r²SCAN+rVV10 with HSE06 band edges run on R-3m Bi2Te2S(0001) on Fm-3m PbS(111) finished: valence offset (film less substrate) = -1.18 eV, conduction offset (film less substrate) = -1.39 eV
r²SCAN+rVV10 with HSE06 band edges run on P63/mmc WSe2(0001) on Cmc21 Ag2GeS3(010) finished: valence offset (film less substrate) = 0.928 eV, conduction offset (film less substrate) = 0.723 eV
r²SCAN+rVV10 with HSE06 band edges run on Zr3GeO8(001) [I-42m]/ZrO2(100) [Pca2_1] junction finished: valence offset (film less substrate) = -0.327 eV, conduction offset (film less substrate) = -0.112 eV
r²SCAN+rVV10 with HSE06 band edges run on Sb2Se3(101) [Pnma]/Cu3TaS4(110) [P-43m] junction finished: valence offset (film less substrate) = -0.287 eV, conduction offset (film less substrate) = -1.79 eV
r²SCAN+rVV10 with HSE06 band edges run on CaCN2(11-20) [R-3m]/ZnGeP2(101) [I-42d] junction, fit 3 finished: valence offset (film less substrate) = -1.33 eV, conduction offset (film less substrate) = 1.66 eV
r²SCAN+rVV10 with HSE06 band edges run on P21/c La2Si2O7(011) on Pnma CaTiO3(100), fit 2 finished: valence offset (film less substrate) = 0.455 eV, conduction offset (film less substrate) = 3.48 eV
r²SCAN+rVV10 with HSE06 band edges run on P63/mmc YSF(0001) on P61 In2Se3(10-10) finished: valence offset (film less substrate) = -0.969 eV, conduction offset (film less substrate) = 0.699 eV
r²SCAN+rVV10 with HSE06 band edges run on BP(110) [F-43m]/LaAlO3(10-14) [R-3c] junction finished: valence offset (film less substrate) = 3.50 eV, conduction offset (film less substrate) = 0.203 eV
r²SCAN+rVV10 with HSE06 band edges run on SrNb2O6(010) [P2_1/c]/Ge(110) [Fd-3m] junction finished: valence offset (film less substrate) = -4.37 eV, conduction offset (film less substrate) = -0.535 eV
r²SCAN+rVV10 with HSE06 band edges run on Ag3PO4(110) [P-43n]/TiNiSn(110) [F-43m] junction finished: valence offset (film less substrate) = -1.18 eV, conduction offset (film less substrate) = -0.00841 eV
r²SCAN+rVV10 with HSE06 band edges run on BeS(110) [F-43m]/BaTe2(100) [I4/mcm] junction, fit 2 finished: valence offset (film less substrate) = -2.98 eV, conduction offset (film less substrate) = 0.0213 eV
r²SCAN+rVV10 with HSE06 band edges run on GaP(110) [F-43m]/CaTe(100) [Fm-3m] junction finished: valence offset (film less substrate) = -0.526 eV, conduction offset (film less substrate) = -0.337 eV
r²SCAN+rVV10 with HSE06 band edges run on Ca2SiO4(010) [Pnma]/RbYS2(10-14) [R-3m] junction finished: valence offset (film less substrate) = -1.78 eV, conduction offset (film less substrate) = 0.930 eV
r²SCAN+rVV10 with HSE06 band edges run on TlCl(100) [Pm-3m]/Cu2ZnSnS4(100) [I-4] junction finished: valence offset (film less substrate) = -0.579 eV, conduction offset (film less substrate) = 0.357 eV
r²SCAN+rVV10 with HSE06 band edges run on P2/c ZnWO4(010) on P41212 TeO2(101) finished: valence offset (film less substrate) = -0.461 eV, conduction offset (film less substrate) = -0.238 eV
r²SCAN+rVV10 with HSE06 band edges run on SrSb2O6(11-20) [P-31m]/MgF2(101) [P4_2/mnm] junction finished: valence offset (film less substrate) = 1.04 eV, conduction offset (film less substrate) = -3.74 eV
r²SCAN+rVV10 with HSE06 band edges run on SrTiO3(110) [Pm-3m]/Bi2In4S9(001) [P2_1/m] junction finished: valence offset (film less substrate) = -1.36 eV, conduction offset (film less substrate) = -0.327 eV
r²SCAN+rVV10 with HSE06 band edges run on Fm-3m MgS(100) on F-43m ZnSe(100) finished: valence offset (film less substrate) = -1.26 eV, conduction offset (film less substrate) = 0.233 eV
r²SCAN+rVV10 with HSE06 band edges run on RuP2(101) [Pnnm]/FeAs2(101) [Pnnm] junction finished: valence offset (film less substrate) = 0.0315 eV, conduction offset (film less substrate) = -0.246 eV
r²SCAN+rVV10 with HSE06 band edges run on BiSe2(100) [C2/m]/GaSb(110) [F-43m] junction finished: valence offset (film less substrate) = -0.546 eV, conduction offset (film less substrate) = -0.217 eV
r²SCAN+rVV10 with HSE06 band edges run on GeO2(100) [P4_2/mnm]/LiZnN(110) [F-43m] junction finished: valence offset (film less substrate) = -3.15 eV, conduction offset (film less substrate) = -1.30 eV
r²SCAN+rVV10 with HSE06 band edges run on R-3m KNdS2(10-11) on P42/mnm SnO2(100) (remark: 4f levels left out) finished: valence offset (film less substrate) = 2.07 eV, conduction offset (film less substrate) = 2.29 eV
r²SCAN+rVV10 with HSE06 band edges run on KPrO2(10-14) [R-3m]/CuInS2(110) [I-42d] junction (remark: 4f levels left out) finished: valence offset (film less substrate) = -0.951 eV, conduction offset (film less substrate) = 2.88 eV
r²SCAN+rVV10 with HSE06 band edges run on ZrS2(0001) [P-3m1]/Mg2Si(110) [Fm-3m] junction finished: valence offset (film less substrate) = -0.759 eV, conduction offset (film less substrate) = 0.374 eV